DFT results

Ni3CoSi4 in Pm by PBE -> volume per atom 12 Å³ per atom
HgZn3S4 in Pm, at 4.5 GPa by PBEsol -> largest Zn–ligand distance in the first coordination shell 2.311 Å, dilatation ΔV/V -5.359 %
CrTaN2 in Pmm2 by PET-OMat-S (machine-learned potential) -> formation energy -0.8 eV/atom
RuBiO3 in R3c, (0001)-plane biaxial strain: +3% by PW91 -> electronic DOS in a window of about ±0.2 eV centered on the Fermi energy 0.652 states/eV per atom
Al4GaYN6 in Cm, cell parameters taken from ScGaAl4N6 by PBEsol -> electron effective mass 0.29 m₀
BiAgEu in P6_3/mmc, (0001)-plane biaxial strain: +1% by PBEsol -> strain perpendicular to the (0001) plane -1.394 %
Pb7SeTe6 in C2/m by PBE (remark: doubtful) -> electron effective mass 0.14 m₀
Ni3CoTi4Si4 in Pm, (001)-plane biaxial strain: +2% by PBE -> electronic DOS in a window of about ±0.4 eV centered on the Fermi energy 0.680 states/eV per atom, strain energy 9.332 meV/atom, ⟨σ∥⟩ (tension positive) 5.647 GPa
GaMg6LiO8 in P4/mmm, under uniaxial strain of -1% in the [110] direction by PBE -> lowest q = 0 optical phonon frequency ν_opt (minus sign if imaginary) 143.7 1/cm, relative permittivity εr (electronic contribution, averaged over directions) 3.424, mean long-wavelength refractive index 1.850
ordered Ba0.5Sr0.5HfO3 in P4/mmm, (001)-plane biaxial strain: -1% by PBE -> electron effective mass 0.48 m₀
ordered Mg0.5Cd0.5I2, 2D slab by r2SCAN -> lowest q = 0 optical phonon frequency ν_opt (minus sign if imaginary) 50.37 1/cm
ZrTi2N3 in P2/m, +2.4% uniaxial strain along [010] by PBEsol -> largest Ti–ligand distance in the first coordination shell 2.217 Å, mean strain normal to the load axis -0.612 %